According to r2SCAN with semicore states, a-InZnO (In:Zn = 5:1) (defect-free) (remark: such values missed their lab check, which had only other elements; a learned potential made the glass) has an ensemble average of the mean ¹¹⁵In C_Q magnitude over 7 quenched structures of 220 MHz, a site-averaged absolute QCC (C_Q) of In-115, minimum among 7 quenched structures of 204 MHz, a mean absolute ¹¹⁵In quadrupolar coupling constant C_Q (maximum of 7 quenched samples) of 227 MHz and a 1σ scatter of the mean quadrupole coupling constant magnitude C_Q of ¹¹⁵In over 7 quenched samples of 8 MHz.